Simulation summary

When substitutional Hf on the Y site (15-fold site) in Y$_5$As$_3$ (No. 193) (1 in 20) is calculated with r2SCAN+D3(BJ)+SOC (remark: doubtful: it includes the strain energy of another functional's geometry), the ΔE$_{sub}$ is 1.27 eV.

We ran r2SCAN meta-GGA on Cr substituting for Fe in NbFeB4 (P6/mmm) (1 in 4) (remark: doubtful: it relaxed to a cell whose proportions differ from the given one's by over 8%) and found that its ΔE$_{sub}$ is -1.93 eV.

We ran r2SCAN meta-GGA on substitutional Hf on the Cu site in 3R-CuScO$_2$ (1 in 7) (remark: doubtful) and found that its ΔE$_{sub}$ is -0.14 eV.

We ran HSE06 hybrid DFT on Cu substituting for Si (site 2 of 3) in HP2-SiS2 (P21/c) (1 in 12) (remark: doubtful: it includes the strain energy of another functional's geometry) and found that its ΔE$_{sub}$ is 4.56 eV.

We ran MACE-MPA-0 (machine-learned potential) on substitutional Li on the Hf site (4-fold site) in Hf$_3$Ge$_2$ (No. 127) (1 in 18) and found that its ΔE$_{sub}$ is 1.20 eV.

We ran SevenNet-0 (machine-learned potential) on Ba substituting for Sr in SrRuIr2Ga4 (R-3m) (1 in 4) and found that its ΔE$_{sub}$ is 0.31 eV.

When substitutional Zr on the La site in PdIrLaAs$_2$ (No. 129) (1 in 8) is calculated with optB88-vdW (remark: doubtful: it includes the strain energy of another functional's geometry), the ΔE$_{sub}$ is 2.49 eV.

When substitutional Bi on the Te site (site 1 of 2) in Hg$_5$S$_2$Te$_3$ (No. 22) (1 in 9) is calculated with optB86b-vdW (remark: doubtful: it includes the strain energy of another functional's geometry), the ΔE$_{sub}$ is 1.05 eV.

We ran DFT-LDA on substitutional P on the As site in Si$_3$As$_4$ (No. 215) (1 in 16) (remark: doubtful: it includes the strain energy of another functional's geometry) and found that its ΔE$_{sub}$ is -0.17 eV.

We ran PET-OMAD-S (machine-learned potential) on substitutional Cd on the Ga site (site 3 of 6) in Ga$_3$InN$_4$ (No. 156) (1 in 18) and found that its ΔE$_{sub}$ is 2.98 eV.

We ran r2SCAN+rVV10+SOC on W substituting for Mo (site 2 of 4) in Mo9Pt2Ag (P2/m) (1 in 18) (remark: doubtful: it includes the strain energy of another functional's geometry) and found that its ΔE$_{sub}$ is 0.20 eV.

When substitutional Si on the Sb site in Ni$_2$La$_5$Sb (No. 69) (1 in 4) is calculated with HSE06 hybrid DFT (remark: doubtful: it includes the strain energy of another functional's geometry), the ΔE$_{sub}$ is 1.27 eV.

We ran PET-MAD-S 1.6 (machine-learned potential) on substitutional Ga on the Sb site (4-fold site) in BiAg$_4$Sr$_2$Sb$_3$ (No. 21) (1 in 9) and found that its ΔE$_{sub}$ is 0.06 eV.

When substitutional In on the B site (site 2 of 3) in AlB$_5$N$_6$ (No. 5) (1 in 20) is calculated with r2SCAN meta-GGA, the ΔE$_{sub}$ is 5.98 eV.

We ran DFT (PBEsol) on substitutional Si on the Ge site (site 1 of 2) in La$_8$Ge$_5$Bi (No. 82) (1 in 10) and found that its ΔE$_{sub}$ is 0.41 eV.

We ran rev-vdW-DF2 on substitutional Ba on the Sr site in BiSrAs (No. 15) (1 in 10) (remark: doubtful: it includes the strain energy of another functional's geometry) and found that its ΔE$_{sub}$ is -0.14 eV.

When substitutional Sn on the Si site in Rh$_2$Si (No. 62) (1 in 8) is calculated with SG4 (remark: doubtful: it includes the strain energy of another functional's geometry), the ΔE$_{sub}$ is 1.75 eV.

We ran DFT (PBEsol) on substitutional Pt on the Co site in CoTa$_2$Si$_2$ (No. 12) (1 in 6) and found that its ΔE$_{sub}$ is 0.44 eV.

We ran DFT (PBEsol) on Ag substituting for Pt (4-fold site) in Sr2IrPt3Al4 (C222) (1 in 9) and found that its ΔE$_{sub}$ is 1.88 eV.

When substitutional Bi on the In site (next to 2 In and 10 Sr) in In$_3$Sr$_7$O$_2$ (No. 10) (1 in 6) is calculated with SCAN+rVV10 (remark: doubtful: it includes the strain energy of another functional's geometry), the ΔE$_{sub}$ is -0.57 eV.

When substitutional P on the Mg site in rock-salt MgSe (1 in 16) is calculated with SevenNet-0+D3(BJ) (machine-learned potential) (remark: doubtful), the ΔE$_{sub}$ is 3.64 eV.

When substitutional Sb on the Zn site in ZnBeS$_2$ (No. 33) (1 in 8) is calculated with r2SCAN+D3(BJ), the ΔE$_{sub}$ is 4.10 eV.

When substitutional F on the C site in Al$_2$Nb$_3$C (No. 213) (1 in 4) is calculated with MS1, the ΔE$_{sub}$ is -0.28 eV.

When substitutional Ir on the Sn site in pyrite-type SnO$_2$ (1 in 8) is calculated with optB88-vdW, the ΔE$_{sub}$ is 2.62 eV.